According to PBEsol on HSE06 geometries, the point defect Cu_i in sapphire (Al2O3) (charge +2, spin 1/2, about Ci symmetry, nucleus: Al with 6 O at 1.81 to 2.07 Å, 2.83 Å from the atom with the most spin, mean of 2 alike) (remark: the isotropic part lacks core polarization) has a ²⁷Al isotropic hyperfine coupling constant of -2.42 MHz and a ²⁷Al anisotropic hyperfine constant b (A∥ = a + 2b) of 0.60 MHz.

At the PBEsol on HSE06 geometries level, V_N–V_Al in 2H-AlN (charge +3, spin 3/2, about Cs symmetry, nucleus: Al with 4 N at 1.87 to 1.89 Å, 1.89 Å from the atom with the most spin, mean of 2 alike, the higher in isotropic coupling's size of 2 such) (remark: a state with opposed spins is lower; the ground state is unsure; the isotropic part lacks core polarization) shows a ²⁷Al isotropic hyperfine coupling constant of -8.14 MHz and a ²⁷Al anisotropic hyperfine constant b (A∥ = a + 2b) of 0.27 MHz.